{"compound": "bare TiO2 anatase (101) surface", "system": "surface Ti atom (bonded to 5 O, and to S of the adsorbate; 0.8 Å below the adsorbate-free surface's top heavy atom) beside intact adsorbed BuSH, 0.86 nm⁻² coverage", "method": "HSE06 ΔSCF on r2SCAN+rVV10 geometries", "remark": "its lab check passed, but had no case like this; less sure for a transition metal in a compound", "ΔBE(Ti 2p3/2) vs. the substrate peak [eV]": -0.21}
{"compound": "a free-standing (-111) film of 6 cation layers cut from monoclinic (P21/c) Hf0.5Zr0.5O2", "system": "Hf and Zr in alternate planes, with 2 H2O taken up on each face, doped with 1 Si for Hf per 44 Å² cell, dopants in the second cation layer at the face with the higher vacuum level before doping", "method": "r2SCAN on r2SCAN+rVV10 geometries", "remark": "not checked against measurements; sensitive to the arrangement of H", "vacuum-level offset relative to its undoped value (high-E_vac face minus low-E_vac face, labelled prior to doping) [eV]": -0.67}
{"compound": "Ti2CN", "space_group": "I4_1/amd", "system": "vacancy-assisted Na migration, ordered compound, not a random alloy, X_Ti–V_Ti pair (X = migrating atom)", "method": "PBEsol on r2SCAN geometries", "remark": "the same calculation in r2SCAN missed its lab check", "activation energy of diffusion at a fixed vacancy concentration [eV]": 4.38}
{"compound": "the reaction Al(CH3CH(CH2)CH3)2(EtCp)* → Al(CH3CH(CH2)CH3)2* + (EtCp)* on Al-terminated Ni2Al3(10-11)", "method": "harmonic transition-state theory on rev-vdW-DF2", "remark": "this method missed its lab check on barriers; an adsorbate's ring lies on the surface, and has nearly left its metal", "log₁₀ of the forward rate constant kf (s⁻¹) at 200 °C": 10.9, "log₁₀ of the forward rate constant kf (s⁻¹) at 300 °C": 11.2, "log₁₀ of the forward rate constant kf (s⁻¹) at 400 °C": 11.5}
{"compound": "hydroxylated monoclinic HfO2(-111) slab carrying 2.3 bridging and 2.3 terminal OH groups per square nanometer", "system": "band of the Hf-O stretch of OH bonded to two Hf (mixed with the bend of OH bonded to two Hf; the higher in wavenumber of 2 such; one mode per cell) at the reacting site after the step O-H* + HfCl4 → O-HfCl3* + HCl, A_cell = 1.3 nm²", "method": "r2SCAN+rVV10", "remark": "the product may have lower forms; less sure, as it couples to atoms that were held", "share of the assigned vibration in the band [%]": 45}
{"compound": "gaseous CuCp(NCMe)⁻", "system": "doublet, rearranged, anion of: (acetonitrile)(cyclopentadienyl)copper", "method": "ωB97X-D3(BJ)", "Cu Hirshfeld spin population": 0.10}
{"compound": "amorphous SiO2 structure of typical density obtained via bond-switching moves", "system": "one NO molecule", "method": "PBE0-D3(BJ) on r2SCAN+rVV10 geometries", "remark": "not checked against measurements; the glass is a bond-switching model; the search can miss sites where the gas takes an electron or reacts", "energy of solution at the energetically preferred site (w.r.t. the free gas, negative means bound, median of 5 model cells) [eV]": -0.27}
{"compound": "amorphous phase of In-Ga-Zn-O with 5:1:6 cation stoichiometry", "system": "H atom (neighbours In at 1.87 Å (which has 5 O), In at 2.08 Å (6 O); nearest O at 2.58 and 2.59 Å) at interstitial H (charge -1; as H on metal; nearest metals In at 1.9 Å, In at 2.1 Å, Zn at 2.7 Å, Zn at 2.9 Å and In at 3.1 Å)", "method": "LAK on r2SCAN geometries", "remark": "such values missed their lab check, which had only other elements; a learned potential made the glass; usually not the lowest form at this charge", "²H NMR quadrupolar coupling parameter C_Q [MHz]": 0.055, "EFG tensor asymmetry": 0.08}
{"compound": "short-circuited capacitor of tetragonal P42/nmc ZrO2(100) with N-terminated TiN(111) electrodes", "system": "8 cation planes thick, clamped to the polar phase's lattice, pseudocubic indices, fourfold axis in the plane along the polar phase's long axis, rock-salt TiN strained to fit the film, abrupt single-domain model, planes counted from an interface, mean of both sides", "method": "r2SCAN+rVV10", "remark": "not checked against measurements; an electrode reconstructed", "mean Bader charge per cation in cation plane 1 [e]": 2.60, "mean Bader charge per cation in cation plane 2 [e]": 2.66, "mean Bader charge per cation in cation plane 3 [e]": 2.69, "mean Bader charge per cation in cation plane 4 [e]": 2.68}
{"compound": "the reaction CHCHCHCHCCHCH* → CHCHCCHCHCHC* + H* on Rh(100)", "method": "rev-vdW-DF2", "remark": "not checked against measurements", "surface reaction energy ΔE, each adsorbate in its own cell [eV]": -0.17}
{"compound": "3C-SiC (F-43m) with Se on 3.12% of the C sites (1.5×10²¹ cm⁻³)", "system": "periodic array of neutral dopants, at the undoped r2SCAN lattice, no spin-orbit coupling", "method": "LAK on r2SCAN geometries", "remark": "not checked against measurements", "energy of the lowest split conduction-band-edge level in the doped crystal relative to the undoped edge [eV]": -0.817, "spectral weight of the lowest level of the split conduction band edge [%]": 32, "energy of the second-lowest split conduction-band-edge level in the doped crystal relative to the undoped edge [eV]": -0.003, "spectral weight of the second-lowest level formed by splitting of the conduction band edge Ec [%]": 66}
{"compound": "the reaction SiH2I* → SiHI* + H* on Si-terminated ZrSi2(021) (axes c < a < b)", "method": "harmonic transition-state theory on r2SCAN+rVV10//rev-vdW-DF2", "remark": "the same calculation in rev-vdW-DF2 missed its lab check on barriers; a pose with a barely broken bond is lower", "log₁₀ of the forward rate constant kf (s⁻¹) at 200 °C": 7.5, "log₁₀ of the forward rate constant kf (s⁻¹) at 300 °C": 8.4, "log₁₀ of the forward rate constant kf (s⁻¹) at 400 °C": 9.1}
{"compound": "OH adsorbed on a β-Si3N4(10-10) surface terminated with 4.5 NH2 nm⁻² and 4.5 NH nm⁻²", "system": "coverage 0.76 per nm², reacted: OH2 (with H from the surface, unbound)", "method": "r2SCAN+rVV10", "remark": "not checked against measurements; other products may be lower", "reactive adsorption energy relative to the gas-phase molecule (negative = exothermic) [eV]": -1.46}
{"compound": "SiH2I2* → SiH2I* + I* on Si-terminated tetragonal WSi2(112) with 5.6 I/nm² preadsorbed", "system": "lateral cell area: 1.24 nm²", "method": "r2SCAN+rVV10//rev-vdW-DF2", "remark": "not checked against measurements; the surface itself rearranges; the layer rearranges into a higher form than its reference, and a lower one may exist; an adsorbed state may be short-lived; the layer has a lower arrangement that the search missed; may include a further rebuilding of the surface", "surface reaction energy ΔE, each adsorbate in its own cell [eV]": 0.54}
{"compound": "regular Si-Si bond with added OH near the interface of nitrided SiO2 on Si(001)", "system": "Si side of interface 1, d = 1.2 Å", "method": "r²SCAN", "remark": "one site in one model; a metastable level in HSE06; a lower structure may be missing; its rebonding leaves an atom further out short of a bond; the defect moves or rebonds away from this site; the same calculation in HSE06 missed its lab check", "energy of the 0/-1 charge transition level above the valence-band maximum of silicon [eV]": 0.65}
{"compound": "TiSi", "space_group": "Pnma", "system": "vacancy-assisted Rh migration, Ti-site substitution plus Ti vacancy, b < c < a cell convention", "method": "r²SCAN", "remark": "not checked against measurements", "solute–vacancy binding energy (positive = attractive) [eV]": 0.52}